* hydroxylated α-quartz SiO2(0001) with 9.7 geminal Si–OH per nm², band of the rock of CH3 bonded to Si (mixed with the antisymmetric Si-C stretch of CH3 bonded to Si; the 2nd highest in wavenumber of 3 such; 2 modes per cell) at the reacting site after the step O-H* + SiMe3(NMe2) → O-SiMe3* + HNMe2, 1.4 nm² cell: DFT-PBEsol (remark: not checked against measurements; the product may have lower forms; rough, from few k-points) infrared intensity (per cell, summed over both in-plane directions) 83 km/mol